According to PBEsol on HSE06 geometries, the N_C–Si_C complex in 4H-silicon carbide (4H polytype, charge 0, spin 1/2, on the hexagonal site of C and the quasi-cubic site of C, about Cs symmetry, nucleus: Si with 2 C at 1.87 Å, 1 N at 1.91 Å and 1 Si at 2.17 Å, with the most spin) (remark: this charge is never the stable one; the isotropic part lacks core polarization) has a ²⁹Si isotropic hyperfine coupling constant of -81.5 MHz and a ²⁹Si dipolar hyperfine coupling T (A∥ = a_iso + 2T) of -12.1 MHz. According to PBEsol on HSE06 geometries, the Au_Si–Mnᵢ complex in diamond cubic silicon in Fd3̄m (charge -1, spin 5/2, about C3v symmetry, nucleus: Si with 4 Si at 2.36 to 2.44 Å and 1 Mn at 2.73 Å, 2.73 Å from the atom with the most spin, mean of 3 alike) (remark: not a gapped ground state in this method; sensitive to the k-mesh; the isotropic part lacks core polarization) has a ²⁹Si isotropic hyperfine coupling constant of -0.95 MHz and a ²⁹Si dipolar hyperfine coupling T (A∥ = a_iso + 2T) of -1.24 MHz.